Computed values

| crystal | symmetry | system | method | result | experiment |
|---|---|---|---|---|---|
| hexagonal W3V2Si3C | P6_3/mcm, no. 193 | - | r2SCAN meta-GGA | R(58.4 nm) from TDDFT 34.2 %; R(30.4 nm) from TDDFT 0.28 %; TD-DFT optical penetration depth δp at λ = 58.4 nm 8.8 nm; TD-DFT optical penetration depth δp at λ = 30.4 nm 23.3 nm | - |
| orthorhombic Sc4Ca3O8 | Cmcm, no. 63 | - | r2SCAN meta-GGA | polarization-dependent reflectance difference (633 nm) 28 points; average interband ε2 from 800 to 2500 nm 8.8; spectrally averaged (700–1350 nm) volume-normalised absorption of a small nanosphere in water 36.2 μm² per μm³; spectrally averaged (400–700 nm) volume-normalised absorption of a small nanosphere in water 10.9 μm² per μm³ | - |
| HfN | P63/mmc | (10-12) surface | r2SCAN meta-GGA | work function Φ 3.58 eV | HfN (Fm-3m): work function 3.7 eV |
| InGaHf2N2Cl2 | P-3 | wavelength: 633, thickness: 10 | r2SCAN+rVV10 | minimum plasma energy over polarizations 0.03 eV; intermediate-to-maximum principal plasma frequency ratio 1; optical transmission window width above the lowest-energy plasmon 0.52 eV; reflectivity at 633 nm 72 %; −ε1/ε2 at 633 nm 0.44; L* 86 | - |
| tetragonal InRh2Sc | I4/mmm, no. 139 | - | r2SCAN meta-GGA | ρ 9.28 g/cm3; energy relative to competing phases 25 meV atom⁻¹; energy of cohesion 5.23 eV atom⁻¹; DOS at the Fermi level 0.27 per eV per atom | - |
| Pd7Zn8 | Immm | (110) surface | r2SCAN meta-GGA | E_surf 1.30 J m⁻² | - |
| orthorhombic Ga2CaLi | Cmcm, no. 63 | - | r2SCAN+rVV10 | ρ 3.88 g/cm3; energy relative to competing phases 53 meV atom⁻¹; energy of cohesion 2.90 eV atom⁻¹; DOS at the Fermi level 0.27 per eV per atom | - |
| rhombohedral Hf2CN | R-3m, no. 166 | - | r2SCAN meta-GGA | B0 264 GPa | - |
| orthorhombic MoVHf | Imma, no. 74 | - | r2SCAN meta-GGA | ρ 10.61 g/cm3; energy relative to competing phases -15 meV atom⁻¹; energy of cohesion 5.70 eV atom⁻¹; DOS at the Fermi level 1.11 per eV per atom | - |
| monoclinic ZnAg2O2 | P2_1/c, no. 14 | - | AMSET without the carriers' screening of phonons (r2SCAN's bands fitted to HSE06's, with spin-orbit coupling) | relative contribution of polar optical phonons to electron scattering in the pure crystal at 900 K 96 %; ratio of the maximum n-type power factor along the best axis to the worst-axis power factor at the same carrier concentration (AMSET, 900 K) 1.9; AMSET power factor at 900 K and optimal electron doping along the most favourable axis 8.8 μW/(cm K²); σ (AMSET, ne = 10¹⁹ cm⁻³, T = 900 K) 22 S/cm; electron mobility at n = 10¹⁹ cm⁻³ and 900 K (AMSET) 14 cm² V⁻¹ s⁻¹ | - |
| Fe6GeTe4Se4 | C222 | - | r2SCAN meta-GGA | ρ 5.31 g/cm3; energy of cohesion 3.65 eV atom⁻¹ | - |
| (001) tetragonal SnGa2MoTa8 surface | P4_2/mmc, no. 131 | - | r2SCAN meta-GGA | E_surf 2.24 J m⁻² | - |